Holes in Mg3HgS4 (P-43m) was studied in HSE06 + spin-orbit coupling, where its S (600 K, doping 1e+18 cm⁻³) equals 775 μV K⁻¹, its S (600 K, doping 1e+19 cm⁻³) equals 577 μV K⁻¹, its S (600 K, doping 1e+20 cm⁻³) equals 380 μV K⁻¹ and its S (600 K, doping 1e+21 cm⁻³) equals 196 μV K⁻¹.
Within HSE06 + spin-orbit coupling, mobile electrons in Na₂SO₄ (sodium sulphate) (Cmcm) is found to have a S (600 K, doping 1e+18 cm⁻³) of -499 μV K⁻¹, a S (600 K, doping 1e+19 cm⁻³) of -304 μV K⁻¹ and a S (600 K, doping 1e+20 cm⁻³) of -128 μV K⁻¹.
Within HSE06 + spin-orbit coupling, mobile electrons in K₃Cu₃As₂ (R-3m) is found to have a S (600 K, doping 1e+18 cm⁻³) of -612 μV K⁻¹, a S (600 K, doping 1e+19 cm⁻³) of -414 μV K⁻¹, a S (600 K, doping 1e+20 cm⁻³) of -226 μV K⁻¹ and a S (600 K, doping 1e+21 cm⁻³) of -84 μV K⁻¹.
Mobile electrons in CaGe₃S₄ (Cmcm) was studied in r²SCAN + spin-orbit coupling (remark: The undoped crystal's own electrons and holes change the coefficient by 10 μV/K or more up to 10¹⁸ per cm³ at 900 K, and the second set's often at heavier doping and lower temperature too. Those values hang on the gap, and on giving electrons and holes the same relaxation time. r2SCAN usually makes a gap too narrow. HSE06 gives these bands a gap of 1.10 eV), where its S (600 K, doping 1e+18 cm⁻³) equals -547 μV K⁻¹, its S (600 K, doping 1e+19 cm⁻³) equals -354 μV K⁻¹, its S (600 K, doping 1e+20 cm⁻³) equals -197 μV K⁻¹ and its S (600 K, doping 1e+21 cm⁻³) equals -101 μV K⁻¹.